{"formula": "orthorhombic Ni2Si", "sg": "Pnma", "case": "B substituting for Si (B_{Si})", "xc": "LAK + defect scattering theory", "remark": "not checked against measurements", "orientationally averaged specific residual resistivity (dilute limit) [μΩ cm per at.%]": 5.85}
{"formula": "W", "sg": "Im-3m", "case": "interstitial F", "xc": "r²SCAN + defect scattering theory", "remark": "spin-orbit coupling would change it", "residual resistivity per atomic percent in the dilute limit [μΩ cm per at.%]": 9.71}